r2SCAN+U gives ZrVO4 in Cmmm, orthorhombic a quadrupole coupling size (V) of 7.23 MHz and a highest NQR line (V) of 1.52 MHz.
r²SCAN gives ScZrS2 in R3m, rhombohedral a quadrupole coupling size (Zr) of 3.52 MHz and a highest NQR line (Zr) of 1.06 MHz.
r²SCAN gives Ti4AuInN2 in P-6m2, hexagonal a quadrupole coupling size (N) of 0.131 MHz and a highest NQR line (N) of 0.099 MHz.
r2SCAN+rVV10 gives CaIn4Bi2 in P2_1/c, monoclinic a quadrupole coupling size (Bi) of 520 MHz and a highest NQR line (Bi) of 84.9 MHz.
r2SCAN+U gives Sr3TiVO7 in I4mm, tetragonal a quadrupole coupling size (V) of 7.74 MHz and a highest NQR line (V) of 1.66 MHz.
r2SCAN+rVV10 gives CsAgCu2Br4 in I222, orthorhombic a quadrupole coupling size (Br) of 124 MHz and a highest NQR line (Br) of 70.7 MHz.
r²SCAN gives Sr2AmVO6 in Fm-3m a quadrupole coupling size (V) of 2.73 MHz, a highest NQR line (V) of 0.584 MHz, a field gradient Vzz (O) of 1.43 ×10²¹ V/m², a field gradient's asymmetry (O) of 0.00, a quadrupole coupling size (O) of 0.882 MHz and a highest NQR line (O) of 0.265 MHz.
r²SCAN gives LuAuAl in P-62m, hexagonal a quadrupole coupling size (Al) of 2.63 MHz and a highest NQR line (Al) of 0.784 MHz.
r²SCAN predicts that Gd2ThMg in P4/mmm, tetragonal has a quadrupole coupling size (Th) of 206 MHz, a highest NQR line (Th) of 59.3 MHz, a field gradient Vzz (Mg) of 0.31 ×10²¹ V/m², a field gradient's asymmetry (Mg) of 0.49, a quadrupole coupling size (Mg) of 1.48 MHz and a highest NQR line (Mg) of 0.425 MHz.
r²SCAN gives La2ZnPdO6 in P21/c a quadrupole coupling size (Zn) of 1.21 MHz and a highest NQR line (Zn) of 0.359 MHz.
r²SCAN gives La3Mg2Co in Cmmm, orthorhombic a quadrupole coupling size (Co) of 41.3 MHz and a highest NQR line (Co) of 8.84 MHz.
r2SCAN+rVV10 gives Ac2NI2Cl in Ibam, orthorhombic a quadrupole coupling size (Cl) of 6.67 MHz and a highest NQR line (Cl) of 3.38 MHz.
r²SCAN gives LaNiIr in C2/m, monoclinic a quadrupole coupling size (Ni) of 15.9 MHz and a highest NQR line (Ni) of 9.00 MHz.
r²SCAN gives RbMoO2F3 in Imma a quadrupole coupling size (Mo) of 3.52 MHz, a highest NQR line (Mo) of 1.04 MHz, a field gradient Vzz (O) of 5.94 ×10²¹ V/m², a field gradient's asymmetry (O) of 0.08, a quadrupole coupling size (O) of 3.68 MHz and a highest NQR line (O) of 1.10 MHz.
r2SCAN+rVV10 gives Rb6GeBr8 in R-3 a quadrupole coupling size (Ge) of 1.34 MHz and a highest NQR line (Ge) of 0.223 MHz.
r2SCAN+rVV10 predicts that CaThCl6 in R-3 has a quadrupole coupling size (Th) of 232 MHz, a highest NQR line (Th) of 69.7 MHz, a field gradient Vzz (Cl) of 4.71 ×10²¹ V/m², a field gradient's asymmetry (Cl) of 0.34, a quadrupole coupling size (Cl) of 9.31 MHz and a highest NQR line (Cl) of 4.74 MHz.
r2SCAN+rVV10 gives NaCaInBr6 in P-31c, trigonal a quadrupole coupling size (Ca) of 0.585 MHz, a highest NQR line (Ca) of 0.125 MHz, a field gradient Vzz (In) of -0.21 ×10²¹ V/m², a field gradient's asymmetry (In) of 0.00, a quadrupole coupling size (In) of 3.95 MHz and a highest NQR line (In) of 0.659 MHz.
r²SCAN gives Mg8In2Bi in C2/m, monoclinic a quadrupole coupling size (Bi) of 92.9 MHz and a highest NQR line (Bi) of 14.7 MHz.
r2SCAN+rVV10 predicts that LiAlTeSe in Cc, monoclinic has a quadrupole coupling size (Al) of 0.701 MHz, a highest NQR line (Al) of 0.194 MHz, a field gradient Vzz (Te) of -28.0 ×10²¹ V/m², a field gradient's asymmetry (Te) of 0.79, a field gradient Vzz (Se) of -15.7 ×10²¹ V/m² and a field gradient's asymmetry (Se) of 0.95.
r²SCAN gives Ca2MgAu3Ga4 in P-4m2, tetragonal a quadrupole coupling size (Mg) of 2.64 MHz and a highest NQR line (Mg) of 0.791 MHz.
r²SCAN gives PaOS in P4/nmm, tetragonal a quadrupole coupling size (S) of 3.77 MHz and a highest NQR line (S) of 1.89 MHz.
r²SCAN gives Sc3Ni2Ga3 in P-62m, hexagonal a quadrupole coupling size (Ni) of 24.3 MHz, a highest NQR line (Ni) of 12.1 MHz, a field gradient Vzz (Ga) of -7.18 ×10²¹ V/m², a field gradient's asymmetry (Ga) of 0.45, a quadrupole coupling size (Ga) of 29.7 MHz and a highest NQR line (Ga) of 15.3 MHz.
r2SCAN+rVV10 gives SrPdSnSb in Cmcm a quadrupole coupling size (Sb) of 357 MHz and a highest NQR line (Sb) of 96.9 MHz.
r²SCAN gives Ca2Ag4GaAl3 in P-4m2, tetragonal a quadrupole coupling size (Ga) of 8.40 MHz and a highest NQR line (Ga) of 4.20 MHz.